Simulation summary

## β-ZrF$_{4}$(100) with one ZrF$_{4}$ adunit, reaction Zr(CF3COO)3* + F* + CF3COOH(g) → Zr(CF3COO)4* + HF(g) at the added Zr atom (originally bonded to 6 F), 1.54 nm² supercell
HSE06-D3(BJ)//r2SCAN+rVV10 results
remark: not checked against measurements; a state may be metastable
ΔE$_{rxn}$ for the ligand-uptake step: 0.27 eV

## GaF$_{3}$ (01-12) facet at its site of sixfold coordination, reaction Ga* + F* + CH3OH(g) → Ga(OCH3)* + HF(g) at a top Ga atom (originally bonded to 6 F), 2.01 nm² supercell
RPBE//r2SCAN+rVV10 results
remark: not checked against measurements; a state may be metastable
ΔE$_{rxn}$ for the ligand-uptake step: 0.07 eV